First-principles data

* Y2SeS (space group P4/mmm, no. 123): LDA mean density of states in a window of roughly ±0.4 eV centred on EF 0.428 states/eV per atom, YS–YSe mixing energy (Fm-3m endmembers as reference) 25.05 meV/atom
* Ru5Pt (space group R32): r²SCAN mean density of states in a window of roughly ±0.2 eV centred on EF 0.824 states/eV per atom, direction-averaged ωp 5.909 eV, intraband plasma frequency ωp (E ∥ ab) 5.519 eV, c-axis unscreened plasma energy 6.619 eV, mean ρ0 × λ over crystal directions 7.595 10⁻¹⁶ Ω m², bulk resistivity × MFP, basal plane 9.103 10⁻¹⁶ Ω m²